HSE06 gives ZrSi2C3 (Imm2) (-2.4% biaxial strain in the (100) plane) an atomic volume of 11.6 Å^3/atom.
r²SCAN gives VGaF6 (R-3) an atomic volume of 12.0 Å^3/atom.